Calculations on the etch step (*Ge)2(*GeCl)SiCl + Cl(g) → (*Ge)(*GeCl)SiCl2 + *Ge• (Cl• breaking the Si-Ge back bond, from the Si side; Ge in place of three of the site's Si neighbours) on Si(100)(2×1)-Cl, one Cl atop each dimer atom (1.18 nm² cell) with rev-vdW-DF2//r²SCAN+rVV10 (remark: r2SCAN+rVV10 missed its lab check on barriers; a structure isn't fully relaxed; its electronic state is in doubt; semilocal DFT tends to lower or remove radicals' barriers; the saddle covers only part of the step; the saddle may be that of another motion) yield an activation barrier from an intermediate of 0.24 eV.
Calculations on the reaction GeCl4(g) → GeCl3* + Cl* (dissociative adsorption; GeCl3 goes to the Ge rest atom and Cl to the Ge adatom) at an adatom and the nearest rest atom (bare Ge and bare Ge) on clean Ge(111)-2×2 with adatoms (1.66 nm² cell) with RPBE//r²SCAN+rVV10 (remark: r2SCAN+rVV10 missed its lab check on barriers; the saddle may be that of another motion) yield an activation energy with respect to the adsorbed reactant of 0.02 eV, a relative energy of the transition state (zero = separated reactants) of 0.52 eV, an Ea,rev of 1.49 eV and an Ea,overall (largest energy increase from any state to a later one) of 0.52 eV.
With HSE06-D3(BJ)//r²SCAN+rVV10 with a CCSD(T) cluster correction, we obtain for the etch step (*O)2SiF2 + HCl(g) → (*O)SiClF2 + *OH (HCl breaking the Si-O back bond; once the site has reacted with 2 HF) on bare (0001) surface of α-quartz SiO2, capped by siloxane (Si–O–Si) bridges (1.44 nm² cell) (remark: r2SCAN+rVV10 missed its lab check on barriers) a reaction barrier measured from the adsorbed initial state of 1.53 eV, a transition state energy ETS referenced to the free reactants of 1.30 eV, an Ea,rev of 0.96 eV and an overall activation barrier ΔE‡ (largest uphill difference between any state and a subsequent one) of 1.53 eV.
Calculations on the etch step (*N)SiF3 + HF(g) + NH3(g) → *NH + NH3(g) + SiF4(g) (HF breaking the last Si-N back bond, with NH3 as the proton's relay; once the site has reacted with 2 HF; the site also has a dative bond to *NH2) on β-Si3N4(10-10) with 4.5 × 10¹⁴ NH2/cm² and 4.5 × 10¹⁴ NH/cm² (1.32 nm² cell) with HSE06-D3(BJ)//r²SCAN+rVV10 with a ωB97M-V cluster correction (remark: r2SCAN+rVV10 missed its lab check on barriers) yield an activation barrier from an intermediate of 1.05 eV, a transition state energy ETS referenced to the free reactants of -0.37 eV, an energy barrier for the reverse reaction, starting from an intermediate of 1.54 eV and an overall Ea (max. rise from any state to a later one, incl. desorption) of 1.59 eV.